{"compound": "RhMgSr2O6", "space_group": "#148", "method": "PBEsol+SOC", "remark": "not the ground state", "density of states within about 0.4 eV of the Fermi level [states/eV per atom]": 0.506, "largest spin moment on one atom [μB]": 0.965, "largest orbital moment on one atom, in size [μB]": 0.008}
{"compound": "NiCuCa2Si4", "space_group": "#44", "method": "r2SCAN", "density of states within about 0.4 eV of the Fermi level [states/eV per atom]": 0.260, "energy of mixing from CaNiSi2 and CaCuSi2 in the P63/mmc structure [meV/atom]": -11.70}